Calculated properties

When the reaction Sc(N(CH3)2)* + H* → Sc* + HN(CH3)2* on Al/Sc-terminated Al3Sc(111) is calculated with optB88-vdW//rev-vdW-DF2 (remark: this method puts whole depositions too far uphill), the reaction energy at infinite separation of the adsorbed species is 1.02 eV.

We ran optB88-vdW//r2SCAN+rVV10 on the reaction O-H* + MoO2Cl2 → O-MoO2Cl* + HCl at a full inhibitor layer of ethanol (bound by EtOH + OH* → C2H5O* + H2O; 4.1 per nm²), less one molecule per cell, on amorphous TiO2 surface with an OH density of 4.1 nm⁻² (simulation cell cross-section 1.46 nm²) (remark: not checked against measurements; one patch of a glass that a learned potential made) and found that its ΔE_rxn (separated reactants → separated products) is 0.23 eV.

When the reaction Ge (second layer) + Si (top layer) → Ge (top layer) + Si (second layer) (direct exchange between the top two layers; the two bonded atoms swap places directly, with no adatom or vacancy to help) on Si(001)-(2×1)-H surface with the in-plane lattice strained +1.5% from its unstrained value (periodic surface cell, 2.44 nm²) is calculated with rev-vdW-DF2//r2SCAN+rVV10 (remark: not checked against measurements; a bare dimer is flat rather than buckled in some state; on this stretched face a flat dimer may be lower), the reaction energy is 0.11 eV.

When the reaction O-H* + MoOCl4 → O-MoOCl3* + HCl on hydroxylated m-ZrO2(-111) with 4.5 bridging OH/nm² (simulation cell cross-section 1.33 nm²) is calculated with HSE06-D3(BJ)//r2SCAN+rVV10 (remark: not checked against measurements), the ΔE_rxn (separated reactants → separated products) is -2.69 eV.

When the reaction Cu(acac)* + H* → Cu* + Hacac* on Cu(111) (Hacac: acetylacetone (enol), acac: acetylacetonate) is calculated with RPBE//rev-vdW-DF2 (remark: this method puts whole depositions too far uphill), the reaction energy at infinite separation of the adsorbed species is 0.54 eV.

When the reaction MeSH → SMe* + H* (by S-H scission, opening one of the surface's Si-O bonds; MeSH = methanethiol) on methylated amorphous SiO2 (a model of SiOCH), with 2.8 Si-CH3 and 1.4 OH per nm² (1.45 nm² cell) is calculated with rev-vdW-DF2//r2SCAN+rVV10 (remark: not checked against measurements; one patch of a glass that a learned potential made; the slab may have a lower form), the energy change of reaction from isolated reactants to adsorbed products is -0.11 eV.

We ran rev-vdW-DF2 on Zn(C2H5)2F_ads + MoO2F_ads → MoO2(C2H5)F_ads + Zn(C2H5)F_ads over Mo(110) (remark: this method puts whole depositions too far uphill; a bond is so stretched that an adsorbate may be little more than its pieces) and found that its reaction energy at infinite separation of the adsorbed species is -0.12 eV.

We ran ωB97M-V//r2SCAN+rVV10 on the reaction triazole → C2H2N3* + H* (by N-H scission; triazole = 1,2,4-triazole) on amorphous Al2O3 surface with an OH density of 7.2 nm⁻² (simulation cell cross-section 1.11 nm²) (remark: not checked against measurements; one patch of a glass that a learned potential made; other bonds change too; the slab has a lower form) and found that its energy change of reaction from isolated reactants to adsorbed products is -1.10 eV.

When the reaction [C6H5N]H* + Ru(EtCp)2 → [C6H5N]Ru(EtCp)* + EtCpH (Ru(EtCp)2 = bis(ethylcyclopentadienyl)ruthenium) at a full inhibitor layer of aniline (bound by aniline + OH* → C6H6N* + H2O; 3.9 per nm²) on amorphous Ta2O5 surface with an OH density of 4.7 nm⁻² (simulation cell cross-section 1.27 nm²) is calculated with ωB97M-V//r2SCAN+rVV10 (remark: not checked against measurements; a spectator ligand has slipped on or left its metal; one patch of a glass that a learned potential made; the slab has a lower form), the energy change of reaction from isolated reactants to adsorbed products is 2.95 eV.

When the surface reaction CH3CH2CH2CH2_ads → CH3CH2CH2CH_ads + H_ads on NiAl(110), Al/Ni termination is calculated with rev-vdW-DF2 (remark: not checked against measurements), the reaction energy at infinite separation of the adsorbed species is 0.29 eV.

We ran r2SCAN+rVV10//rev-vdW-DF2 on the reaction RuO(Cp)* → Ru(Cp)* + O* on Ru(0001) (remark: this method puts whole depositions too far uphill) and found that its reaction energy at infinite separation of the adsorbed species is -0.71 eV.

When H loss from adsorbed CH3CHCH2 to give CH2CHCH2* and H* on the Co/Si termination of CoSi(100) in the presence of preadsorbed Si (15.4 atoms nm⁻²) (cell cross-section 1.17 nm^2) is calculated with r2SCAN+rVV10//rev-vdW-DF2 (remark: not checked against measurements; the surface itself rearranges; the layer rearranges into a higher form than its reference, and a lower one may exist; the slab's lower magnetic state isn't used), the reaction energy at infinite separation of the adsorbed species is -0.15 eV.

We ran rev-vdW-DF2//r2SCAN+rVV10 on the reaction O-H* + Hf(NMe2)4 → O-Hf(NMe2)3* + HNMe2 (Hf(NMe2)4 = tetrakis(dimethylamido)hafnium) at a full inhibitor layer of ethanol (bound by EtOH + OH* → C2H5O* + H2O; 3.4 per nm²) on amorphous MoO3 with 4.1 × 10¹⁴ OH/cm² (model of Mo native oxide) (simulation cell cross-section 1.46 nm²) (remark: not checked against measurements; may be too low, as electrons probably enter the slab's coarsely sampled conduction band; one patch of a glass that a learned potential made) and found that its ΔE_rxn (separated reactants → separated products) is -1.36 eV.

We ran rev-vdW-DF2 on the reaction CH3NCH2* → CH2NCH2* + H* on N/Ti-terminated TiN(100) (remark: not checked against measurements) and found that its reaction energy at infinite separation of the adsorbed species is 0.83 eV.

We ran r2SCAN+rVV10 on the reaction Si-N + H2O → Si-OH + H-N of one molecule with one Si-N bond in amorphous-phase Hf2Si2O5N2 (3-bond average, typical sites) (remark: this method missed its lab check on reaction energies; a learned potential made the glass; the search is unsure in glasses with a metal; many such bonds gave no path; at some sites the attacked bond doesn't fully break) and found that its ΔE_rxn (vs. free molecule + empty glass, negative = favourable) is 0.45 eV.

We ran optB88-vdW//rev-vdW-DF2 on the reaction SiI* → I* + Si* on Si-terminated ZrSi2(021) (axes c < a < b) (remark: not checked against measurements) and found that its reaction energy at infinite separation of the adsorbed species is -0.57 eV.

When the reaction N-H* + Ru(EtCp)(dmpd) → N-Ru(EtCp)* + Hdmpd (Ru(EtCp)(dmpd) = (2,4-dimethylpentadienyl)(ethylcyclopentadienyl)ruthenium) at a full inhibitor layer of acetic acid (bound by AcOH + NH2* → C2H3O2* + NH3; 4.3 per nm²), less one molecule per cell, on amorphous Si3N4 with 4.3 NH2 and 4.3 NH per nm² (1.16 nm² cell) is calculated with rev-vdW-DF2//r2SCAN+rVV10 (remark: not checked against measurements; its edge-sharing tetrahedra may be unusually reactive; one patch of a glass that a learned potential made; the slab has a lower form), the energy change of reaction from isolated reactants to adsorbed products is 1.28 eV and the ΔE_rxn (separated reactants → separated products) is 1.81 eV.

We ran optB88-vdW//rev-vdW-DF2 on the splitting of adsorbed N2 into 2 adsorbed nitrogen atoms on the rhodium (111) surface carrying 7.9 NH species per square nanometer (cell cross-section 1.01 nm^2) (remark: not checked against measurements) and found that its reaction energy at infinite separation of the adsorbed species is 1.85 eV.

We ran RPBE//rev-vdW-DF2 on surface decomposition of SiI3OH* to SiI2OH* + I* on the Si termination of tetragonal-phase WSi2(112) (remark: not checked against measurements) and found that its reaction energy at infinite separation of the adsorbed species is -1.37 eV.

When the reaction O-H* + SiMe3(NMe2) → O-SiMe3* + HNMe2 (SiMe3(NMe2) = (dimethylamino)trimethylsilane) on a-Si2N2O surface with 1.7 NH2 nm⁻², 3.4 OH nm⁻² and 3.4 NH nm⁻² (simulation cell cross-section 1.18 nm²) is calculated with r2SCAN+rVV10 (remark: not checked against measurements; its edge-sharing tetrahedra may be unusually reactive; one patch of a glass that a learned potential made; the slab has a lower form), the energy change of reaction from isolated reactants to adsorbed products is -1.32 eV, the ΔE_rxn (separated reactants → separated products) is -0.96 eV and the gaseous product desorption energy is 0.36 eV.

When the reaction Si-O + HBr → Si-Br + H-O of one molecule with one Si-O bond in OSG (SiCOH) with one methyl group per Si atom (modeled as Si22C22O33H66) (at one 1.64 Å bond picked for a low transition state, with the attacked Si bonded to O at 1.62, O at 1.64, O at 1.65 and C at 1.84 Å, and the leaving O to 2 Si at an angle of 127° to the bond) is calculated with r2SCAN on r2SCAN+rVV10 geometries (remark: the same calculation in r2SCAN+rVV10 missed its lab check on reaction energies; the glass is a bond-switching model), the ΔE_rxn (vs. free molecule + empty glass, negative = favourable) is 0.42 eV.

When the reaction MoO(OH)* → MoO2* + H* on Si-terminated Mo5Si3(110) is calculated with rev-vdW-DF2 (remark: this method puts whole depositions too far uphill), the reaction energy at infinite separation of the adsorbed species is -0.28 eV.

We ran optB88-vdW//rev-vdW-DF2 on the reaction Ir(Cp)* → Ir(cyclo[CCHCHCHCH])* + H* on Ir(111) (remark: this method puts whole depositions too far uphill) and found that its reaction energy at infinite separation of the adsorbed species is 0.75 eV.

We ran RPBE//rev-vdW-DF2 on the reaction SiF* → F* + Si* on Si-terminated MnP-type RhSi(011) (axes b < a < c) (remark: not checked against measurements) and found that its reaction energy at infinite separation of the adsorbed species is -0.29 eV.